compound  symmetry  case  theory  remark  result
MoO2Cl adsorbed on the (110) facet of tetragonal-phase MoSi2 terminated by molybdenum and silicon  -  -  r2SCAN+rVV10//rev-vdW-DF2  the same calculation in rev-vdW-DF2 missed its lab check  surface binding energy of the adsorbate, Eb (negative if bound) -4.57 eV; ΔE_form (ref. Mo(s), HCl(g), H2O(g), H2(g)) -2.63 eV
c-Si  -  pair made of Zn at a substitutional site and B at a substitutional site (Zn_Si–B_Si), net spin 0 μB at charge -1 and 1 μB at charge -2  HISS  the pair isn't bound at some charges; other motions may carry the capture; such barriers missed their lab check, and real ones can be far lower  Eb (Marcus), hole capture, q = -2 0.45 eV
surface V_Si on Zr2Si(211) (CuAl2 prototype, Si/Zr termination)  -  ideal cut, lowest-energy termination  RPBE  not checked against measurements; this ideal face wouldn't be stable in equilibrium  effective formation energy, measured from the perfectly stoichiometric bulk crystal at 300 °C 0.78 eV
O vacancy with two H inside, in amorphous InGaZnO (cation ratio In:Ga:Zn = 2:1:2)  -  mean over sites  HISS  a learned potential made the glass; not checked against measurements  trap depth Ec − Et (2+/0) -0.43 eV; (+2/0) charge transition level below the conduction band minimum, after any downhill hop in each charge state -0.31 eV
amorphous-phase InGaZnO4  -  Ga atom (bonded to 5 O; 3.47 Å from the defect) at an O vacancy (charge +2; the missing O was bonded to 1 In, 2 Ga and 1 Zn; nearest metals Ga at 2.2 Å, Ga at 2.2 Å, In at 2.3 Å, Zn at 2.7 Å and In at 3.3 Å)  r2SCAN  such values missed their lab check; a learned potential made the glass; the sign means little, as η is near 1  ⁷¹Ga QCC (C_Q) 9.2 MHz; EFG asymmetry parameter η 0.99
Mo  Im-3m, no. 229  In at a substitutional site (In_Mo)  LAK + defect scattering theory  -  residual resistivity per atomic percent in the dilute limit 7.09 μΩ cm per at.%
the reaction CN* → C* + N* on Ni/Si-terminated NiSi(111)  -  -  harmonic transition-state theory on r2SCAN+rVV10//rev-vdW-DF2  the same calculation in rev-vdW-DF2 missed its lab check on barriers  200 °C forward rate constant, log10(k/s⁻¹) -2.4; 300 °C forward rate constant, log10(k/s⁻¹) 0.0; 400 °C forward rate constant, log10(k/s⁻¹) 1.6
gaseous TaMe3  -  -  r2SCAN-D4//PBE0-D3(BJ)  a ground state's spin is unsure  S–T gap (positive when the singlet is lower) 5.2 kJ mol⁻¹
amorphous oxide of Ga and Zn in the atomic ratio 1:1  -  Zn atom (neighbours O at 1.99, 2.03, 2.05, 2.12 and 2.21 Å; nearest metal Ga at 2.97 Å; 4.72 Å from the defect) at an O vacancy (charge +1; the missing O was bonded to 2 Ga and 1 Zn; nearest metals Ga at 1.7 Å, Ga at 2.9 Å, Zn at 3.0 Å, Ga at 3.0 Å and Ga at 3.7 Å)  LAK on r2SCAN geometries  a learned potential made the glass; this form is never the stable one in HSE06  s-orbital spin population in the atom's PAW sphere 0.003 electrons; atomic p spin population (PAW sphere) 0.001 electrons; d spin density integrated over the atom's PAW sphere 0.001 electrons
amorphous In-Ga-Zn oxide (In:Ga:Zn = 2:1:1)  -  O atom (bonded to 2 In and 1 Ga; 2.79 Å from the defect) at an O vacancy holding one H (charge +1; as H on metal; the missing O was bonded to 2 In, 1 Ga and 1 Zn; nearest metals In at 2.1 Å, Zn at 2.2 Å, In at 2.2 Å, Ga at 2.5 Å and Zn at 3.0 Å)  HSE06 on r2SCAN geometries  such values missed their lab check; a learned potential made the glass  ¹⁷O NMR quadrupolar coupling parameter C_Q 4.33 MHz
gas-phase reaction GaMe2(OiPr) + NH3 → GaMe2(NH2) + iPrOH  -  -  PBE0-D3(BJ)  not checked against measurements; the saddle lies below the separated products; the reactants first form a complex; the barrier from the reactants' complex may be much higher  ΔH‡ (298 K), one step, relative to separated reactants -25.7 kJ mol⁻¹; S(TS) − ΣS(separated reactants) at 298 K and 1 bar, one step -164 J/(mol K)
dissociation of adsorbed SiBrI3 into SiI3* and Br* on Si-terminated Mo3Si(110)  -  -  RPBE//rev-vdW-DF2  it probably has a faster way to split; no saddle was found on the path  barrier along the proposed path, relative to the adsorbed reactant 0.22 eV; E_max(proposed path) − E(gas-phase reactant) -0.65 eV
gaseous Ni(SiH2Cl)Cl(PF3)3  -  -  ωB97X-D3(BJ)  a species has a lower, rearranged form  permanent dipole moment 2.47 D
CuAu-I ordered InGaAs2  P-4m2, no. 115  C atom occupying an As lattice site (C_As), In and Ga in alternate (001) planes (the real alloy is mostly random), charge -1, C2v symmetry, local vibrational mode: the 3rd highest of 3  r2SCAN  -  vibrational frequency in the harmonic approximation 512 cm⁻¹; vibrational wavenumber in the harmonic approximation using a cell with 64 sites and a single k point 503 cm⁻¹; harmonic LVM frequency (defect carbon as ¹³C instead of ¹²C) 493 cm⁻¹
GaP  F-43m, no. 216  interstitial Frank partial, Burgers vector 1/3⟨111⟩, line along ⟨110⟩, fault plane (111), lowest core structure found, dipole array with cores 19 Å apart  r2SCAN  not checked against measurements  (ΔV/V_bulk)_min of the atomic Voronoi cells at the Ga core -10.4 %; max. ΔV/V_bulk of the atomic Voronoi cells at the Ga core 12.1 %
NH3* + F* → NH2* + HF* on Al-terminated θ-CuAl2(001)  -  -  r2SCAN+rVV10//rev-vdW-DF2  not checked against measurements  reaction energy with each species adsorbed separately 1.05 eV
hydroxylated β-Ga2O3(010), with 5.8 terminal OH and 5.8 bridging OH per nm²  -  surface Ga atom (bonded to 5 O, and to N of the adsorbate; 1.7 Å below the adsorbate-free surface's top heavy atom) beside the adsorbed product of the step O-H* + Hf(NMe2)4 → O-Hf(NMe2)3* + HNMe2, coverage 0.73 per nm²  r2SCAN+rVV10  the product may have lower forms  min. Ga-O bond distance 1.92 angstrom; maximum Ga–O bond length 2.13 angstrom; surface–adsorbate Ga–N bond length 2.04 angstrom
free-standing HfO2 slab (parent phase: tetragonal P42/nmc, orientation: (001), cation layers: 2)  -  indexed on a 3.6 × 3.6 × 5.2 Å cell, with 2 H2O taken up on each face per 25 Å² cell  r2SCAN+rVV10  not checked against measurements; the film left that phase as it relaxed, and what it became depends on the search; sensitive to the arrangement of H  absolute electrostatic potential energy difference between the vacuum regions on either side of the slab 0.01 eV
CuAl  C2/m, no. 12  off-center substitutional F at the Al site, the 2d Al site, cell with β = 125°  r2SCAN  not checked against measurements  E_f − E_f,min for F sites, Cu-rich limit bounded by zero native defect formation energy 0.83 eV; E_f − E_f,min for F sites, Al-rich limit bounded by zero native defect formation energy 1.73 eV; ΔEf relative to the most stable F site (midpoint chemical potentials) 1.28 eV
amorphous oxide of Ga and Zn in the atomic ratio 1:2  -  O vacancy (charge +1; the missing O was bonded to 1 Ga and 3 Zn; nearest metals Ga at 1.9 Å, Zn at 2.2 Å, Zn at 2.3 Å, Zn at 2.5 Å and Zn at 3.5 Å)  HSE06 on r2SCAN geometries  not checked against measurements; a learned potential made the glass; it may ionize in a larger cell; this form is never the stable one in HSE06  second-moment width √M2 of the full In, Ga and H ESR hyperfine envelope 107.2 mT; standard deviation σ of the entire In, Ga and H hyperfine pattern in ESR after removing the nucleus with the largest contribution 1.2 mT; spin PR (fraction of the ~160-atom supercell) 0.031
gas-phase reaction Ba(dmap)2 → Ba(dmap) + dmap  -  dmap: 1-dimethylamino-2-propoxo  a collision-limit estimate on r2SCAN-D4//PBE0-D3(BJ)  not checked against measurements  log10 of an upper bound on the high-pressure rate constant in s⁻¹ at 200 °C -22.2; log10 of an upper bound on the high-pressure rate constant in s⁻¹ at 300 °C -14.5; log10 of an upper bound on the high-pressure rate constant in s⁻¹ at 400 °C -9.2
a free-standing (010) film of 7 cation layers cut from polar orthorhombic (Pca21) Hf0.5Zr0.5O2  -  polar axis c, Hf and Zr in alternate planes, bare  r2SCAN+rVV10  not checked against measurements; the k-mesh can miss a band edge  IP (surface with the higher vacuum level) 7.39 eV; surface ionization potential on the side where the vacuum level lies lower 7.32 eV; electron affinity referenced to the higher of the slab's two vacuum levels 3.46 eV; electron affinity of the surface with the lower vacuum level 3.39 eV; theoretical energy band gap (counting any surface states) 3.93 eV
saddle point for the gas-phase SiF4 + Si2H6 → SiHF3 + SiH3SiH2F ligand-exchange reaction  -  singlet path  ωB97X-D3(BJ)  -  abs(ν_imag) 275 cm⁻¹; length of the additional Si–Si bond between the two reactants 2.76 angstrom; Mayer bond order of the additional Si–Si bond between the two reactants 0.22; sum of Hirshfeld charges on the atoms of the first reactant -0.16 e
a 5-layer stack of MoS2 in AbA BaB AcA CbC BcB stacking  -  sites lettered from the bottom, anions in capitals  HSE06 on r2SCAN+rVV10 geometries  not checked against measurements  VB edge position at Γ relative to E_vac on the upper side -5.798 eV; contribution of layer 1 from the bottom to the valence band maximum 2 %; contribution of layer 2 from the bottom to the valence band maximum 13 %; contribution of layer 3 from the bottom to the valence band maximum 36 %; contribution of layer 4 from the bottom to the valence band maximum 39 %; contribution of layer 5 from the bottom to the valence band maximum 10 %